Simulation summary

compound	symmetry	system	functional	remark	result	experiment
CdSr2I6	C2/m, no. 12	-	r²SCAN+rVV10	doubtful	unit cell dimension a 16.14 Å	-
Zn2Au8ScHf	P-1, no. 2	P = 1.5 GPa	r²SCAN	-	unit cell dimension a 4.986 Å; unit-cell parameter b 6.962 Å; cell parameter along the c axis 7.093 Å; ρ_calc 15.47 g/cm3; mean distance to the closest neighbouring atom 2.762 Å; smallest first-neighbour distance of zinc 2.688 Å	-
Sc2NbB6	P6/mmm	-	r²SCAN	-	unit cell dimension a 5.397 Å; cell parameter along the c axis 3.441 Å; ρ_calc 4.737 g/cm3; mean distance to the closest neighbouring atom 2.020 Å	-
Ni2CoFe	P4/mmm, no. 123	(001) in-plane biaxial strain of +2%	r²SCAN	-	unit cell dimension a 3.551 Å; cell parameter along the c axis 3.512 Å; ρ_calc 8.704 g/cm3; mean distance to the closest neighbouring atom 2.497 Å; smallest first-neighbour distance of iron 2.497 Å; maximum distance from Fe to its first-shell neighbors 2.511 Å	-
Pt3Mo	Pmmn, no. 59	(100) in-plane biaxial strain of -0.8%	r²SCAN	-	unit cell dimension a 4.598 Å; unit-cell parameter b 5.437 Å; cell parameter along the c axis 4.816 Å; ρ_calc 18.79 g/cm3; mean distance to the closest neighbouring atom 2.714 Å; smallest first-neighbour distance of platinum 2.712 Å	-
La2Zr2O5S2	I4/mmm	at 6 GPa	HSE	-	unit cell dimension a 3.977 Å; cell parameter along the c axis 23.75 Å; ρ_calc 5.342 g/cm3; mean distance to the closest neighbouring atom 2.271 Å; avg. NN distance at the S site (14 neighbors) 3.153 Å	-
ZnCd4Te5	I-4m2, no. 119	-	r²SCAN	-	unit cell dimension a 4.569 Å; cell parameter along the c axis 32.44 Å; ρ_calc 5.656 g/cm3; mean distance to the closest neighbouring atom 2.788 Å	-
Sn8CdZn3	Pm-3m, no. 221	-	r²SCAN	-	unit cell dimension a 6.769 Å; ρ_calc 6.737 g/cm3; mean distance to the closest neighbouring atom 2.910 Å	-
SnInHf4N2	P-6m2, no. 187	-	r²SCAN	-	unit cell dimension a 3.240 Å; cell parameter along the c axis 14.66 Å; ρ_calc 12.15 g/cm3; mean distance to the closest neighbouring atom 2.449 Å	-
RuSi	Immm, no. 71	-	GGA-PBEsol	-	unit cell dimension a 2.914 Å; unit-cell parameter b 4.986 Å; cell parameter along the c axis 7.244 Å; ρ_calc 8.151 g/cm3; mean distance to the closest neighbouring atom 2.425 Å	RuSi (cubic): density = 8.246 g/cm³
Ga5NPAs3	Cm, no. 8	-	r²SCAN	-	unit cell dimension a 12.64 Å; unit-cell parameter b 3.827 Å; cell parameter along the c axis 9.333 Å; ρ_calc 5.261 g/cm3; mean distance to the closest neighbouring atom 2.234 Å; conventional-cell β 120.1 deg	-
Al2CuAgO4	P-6m2, no. 187	(0001) in-plane biaxial strain of +0.5%	r²SCAN	-	unit cell dimension a 2.877 Å; cell parameter along the c axis 11.77 Å; ρ_calc 5.698 g/cm3; mean distance to the closest neighbouring atom 1.920 Å; smallest first-neighbour distance of oxygen 1.864 Å; maximum distance from O to its first-shell neighbors 2.111 Å	-